{"compound": "CsBr2", "space_group": "C2/m", "system": "on the lattice of FrBr2", "method": "DFT (PBEsol)", "remark": "without LO-TO splitting", "ω_max(Γ) [1/cm]": 224}
{"compound": "CoNiGeSi", "space_group": "No. 26", "method": "SevenNet-0 (machine-learned potential)", "remark": "without LO-TO splitting", "ω_max(Γ) [1/cm]": 357}
{"compound": "GeSi10C", "space_group": "No. 156", "system": "-3% biaxial strain in the (0001) plane", "method": "DFT (r2SCAN)", "remark": "without LO-TO splitting", "ω_max(Γ) [1/cm]": 735}
{"compound": "Fe2Co", "space_group": "P-3m1", "system": "-3% biaxial strain in the (0001) plane", "method": "PET-OMat-S (machine-learned potential)", "remark": "without LO-TO splitting", "ω_max(Γ) [1/cm]": 306}
{"compound": "Hf5Ag", "space_group": "No. 123", "method": "DFT-LDA", "remark": "without LO-TO splitting", "ω_max(Γ) [1/cm]": 159}
{"compound": "AgBSe2", "space_group": "No. 9", "system": "at 4 GPa", "method": "DFT (PBEsol)", "remark": "without LO-TO splitting", "ω_max(Γ) [1/cm]": 808}
{"compound": "Fe4PtNi", "space_group": "No. 65", "method": "DFT (r2SCAN)", "remark": "without LO-TO splitting", "ω_max(Γ) [1/cm]": 299}
{"compound": "AgInCl4", "space_group": "No. 82", "system": "at 6 GPa", "method": "DFT (r2SCAN)", "remark": "without LO-TO splitting", "ω_max(Γ) [1/cm]": 339}
{"compound": "CoPdAgIn", "space_group": "No. 47", "system": "+4.5% shear strain between [001] and [010]", "method": "DFT (PBEsol)", "remark": "doubtful: it relaxed to a cell whose proportions differ from the given one's by over 8%; without LO-TO splitting", "ω_max(Γ) [1/cm]": 214}
{"compound": "Ta2NbWAg2", "space_group": "Cmmm", "method": "hybrid DFT (HSE06)", "remark": "without LO-TO splitting", "ω_max(Γ) [1/cm]": 221}
{"compound": "Sr2Zn4GaSnGe2", "space_group": "No. 38", "method": "DFT (r2SCAN)", "remark": "without LO-TO splitting", "ω_max(Γ) [1/cm]": 237}
{"compound": "HgNi", "space_group": "No. 221", "method": "rev-vdW-DF2", "remark": "without LO-TO splitting", "ω_max(Γ) [1/cm]": 175}